DFT results

a free-standing (111) film of 5 cation layers cut from polar orthorhombic (Pca21) ZrO2 (polar axis c, with 3 HCl taken up on each face per 46 Å² cell) was studied in r²SCAN+rVV10 (remark: not checked against measurements; it may have no barrier to the lower form; only metastable), where its change from the bulk in the spacing between cation layers 1 and 2 (counted from the polarization's positive face) equals -0.2 %, its change from the bulk in the spacing between cation layers 2 and 3 (counted from the polarization's positive face) equals 0.9 %, its change from the bulk in the spacing between cation layers 3 and 4 (counted from the polarization's positive face) equals 0.8 % and its change from the bulk in the spacing between cation layers 4 and 5 (counted from the polarization's positive face) equals 2.4 %.
Within r²SCAN, an O atom (bonded to 3 In and 1 Ga at 1.93 to 2.35 Å) in amorphous In-Ga-Zn oxide (In:Ga:Zn = 5:1:6) (defect-free, quenched sample 4) (remark: such values missed their lab check; a learned potential made the glass) is found to have a quadrupole coupling C_Q of ¹⁷O of -2.19 MHz and a field-gradient asymmetry η of 0.52.
Ir_i in amorphous HfO2 (mean over cells' lowest sites) was studied in DD-PBE0 on r²SCAN geometries (remark: not checked against measurements; a learned potential made the glass), where its transition level above valence band (+3/+1) equals 2.68 eV and its transition level above valence band (+1/-1) equals 3.95 eV.
Mg at the coincidence interface of Mo(110) with Al-terminated α-Al2O3(0001) (one solute atom per 0.77 nm², matched at 11:4 surface cells, rotated by 7.1°, Al2O3 strained by 2.4% and -3.9%) was studied in r²SCAN (remark: not checked against measurements; an idealized interface, with no sites tried inside the Al2O3; the cell's two interfaces act on each other across the thin layer), where its free-surface segregation energy from a substitutional site in bulk Mo (negative if bound) (solute on the Mo fracture surface) equals -2.17 eV.
A Re_{Hf} center in monoclinic HfO2 (in its lowest form at each charge) was studied in r²SCAN (remark: the supercell may bias an open shell's anisotropy; not checked against measurements), where its slope of the formation energy with tensile biaxial strain in the (001) plane (charge +1, Fermi level at the valence band top) equals 92 meV/% and its slope of the formation energy with tensile strain under uniaxial stress along [100] (charge +1, Fermi level at the valence band top) equals 55 meV/%.
Within B2GP-PLYP-D3(BJ)//ωB97X-D3(BJ), gaseous MnF3 (name: manganese trifluoride) (remark: not checked against measurements) is found to have an adiabatic ionization energy of 11.72 eV, a vertical electron affinity of 2.49 eV, an adiabatic electron affinity of 3.69 eV and an anion vertical detachment energy of 4.97 eV.
the sublimation 1/2 Mg2(thd)2(dmamp)2(s) → MgC17H33NO3(g) (molecular crystal, space group P-1, 1 formula unit per primitive cell) was studied in rev-vdW-DF2 (remark: this method missed its lab check on differences between like compounds; this functional's sublimation energies depend on the pseudopotentials), where its static sublimation energy (no vibrations) equals 206.4 kJ/mol and its sublimation enthalpy at 298 K (estimated as the static energy minus 2RT) equals 201.5 kJ/mol.
monoclinic (P21/c) ZrO2 with Ce on 6.25% of the cation sites (clamped to the polar phase's (001) plane at -3% biaxial strain, in its own lowest orientation, one quasi-random Zr30Ce2O64 cell) was studied in r²SCAN (remark: not checked against measurements; the monoclinic phase is strongly distorted), where its shortest edge of the pseudocubic cell equals 4.946 Å, its middle edge of the pseudocubic cell equals 5.146 Å and its longest edge of the pseudocubic cell equals 5.503 Å.
The reaction [C4H9O3P]H* + RuCp2 → [C4H9O3P]Ru(C5H5)* + CpH (RuCp2 = bis(cyclopentadienyl)ruthenium) at a full inhibitor layer of butylphosphonic acid (bound by BuPO3H2 → PC4H10O3* + ½ H2; 5.6 per nm²), less one molecule per cell, on bare TiN(100) (1.78 nm² cell) was studied in rev-vdW-DF2//r²SCAN+rVV10 (remark: not checked against measurements), where its transition-state energy (relative to the separated reactants) equals 2.39 eV, its activation barrier (from the adsorbed state) equals 2.94 eV, its reaction energy (from the separated reactants to the adsorbed products) equals 2.50 eV and its reaction energy (from the separated reactants to the separated products) equals 2.41 eV.
Within r²SCAN+rVV10//rev-vdW-DF2, ethylcyclopentadienyl dissociation to cyclo[C(CH2CH2)CHCHCHCH] + H (all species adsorbed on Mo(110)) (remark: not checked against measurements) is found to have a reaction energy (each species adsorbed separately) of -0.67 eV.
the gas-phase electron-impact dissociative ionization GaCl2(NSi2H6) + e⁻ → NSi2H6⁺ (rearranged) + GaCl2 + 2e⁻ was studied in CCSD(T)//ωB97X-D3(BJ) (remark: not checked against measurements), where its thermochemical threshold energy at 0 K equals 9.86 eV.
the first intermediate in silicon nitride etching by aqueous HF, modeled as Si-N cleavage in the Si(NHSiH3)2(OH)-NHSiH3 cluster (3 further explicit waters, etchant at 1 mol/L, associative path; at this point: adduct) was studied in ωB97M-V/SMD//B3LYP-D4, where its Si-N Wiberg bond order (bond to the leaving group) equals 0.76, its intrinsic atomic orbital charge on the central Si equals 1.79 e, its intrinsic atomic orbital charge on the leaving N equals -1.18 e and its Si-F Wiberg bond order (new bond) equals 0.47.
Within HSE06-D3(BJ)//r²SCAN+rVV10 with a CCSD(T) cluster correction, the reaction Cl* + H* → HCl(g) (recombinative desorption) at the two atoms of the upper terrace's last dimer (Si-Cl and Si-H) on otherwise H-covered Si(001)-(2×1) with SB steps (rebonded) (4.73 nm² cell) (remark: r2SCAN+rVV10 missed its lab check on barriers; a bare dimer is flat rather than buckled in some state) is found to have an activation barrier of 2.75 eV and a reverse barrier (from the adsorbed products) of 0.08 eV.
An O atom (bonded to 1 In, 1 Ga and 1 Zn; 1.70 Å from the defect) at interstitial H (charge +1; as a hydroxyl; nearest metals Ga at 2.5 Å, Zn at 2.5 Å, Zn at 2.7 Å, Ga at 2.7 Å and Ga at 2.8 Å) in amorphous InGaZnO4 was studied in LAK on r²SCAN geometries (remark: such values missed their lab check; a learned potential made the glass; includes a lasting rearrangement of the glass), where its quadrupole coupling C_Q of ¹⁷O equals 2.58 MHz.
A Ta_{Sn} center in rutile SnO2 (charge +1, no free-carrier scattering, 1e20 defects/cm³) was studied in r²SCAN + T-matrix and Boltzmann transport (remark: this method missed its lab check on dopants that give free carriers; the defect's scattering is probably a little low), where its mean phonon-defect scattering rate (1.5 THz) equals 0.81 ns⁻¹, its mean phonon-defect scattering rate (2 THz) equals 6.8 ns⁻¹, its mean phonon-defect scattering rate (3 THz) equals 58 ns⁻¹, its mean phonon-defect scattering rate (4 THz) equals 41 ns⁻¹, its mean phonon-defect scattering rate (6 THz) equals 29 ns⁻¹ and its mean phonon-defect scattering rate (8 THz) equals 72 ns⁻¹.
The initial uptake of tetrakis(dimethylamido)hafnium after the inhibitor 1,2,4-triazole (100 Pa; a full layer wherever it stays) on bare W(110) as against amorphous HfO2 with 6.7 × 10¹⁴ OH/cm² (precursor at 10 Pa) was studied in transition-state theory on optB88-vdW//r²SCAN+rVV10 (no better than guessing on published processes) (remark: r2SCAN+rVV10 missed its lab check on sticking probabilities; first steps on ideal surfaces, not a film's selectivity; one patch of a glass that a learned potential made; this approach missed its lab check on selectivity; uptake on W(110) may be too high), where its log10 of the uptake rate on W(110) over that on HfO2 (150 °C) equals 0.2.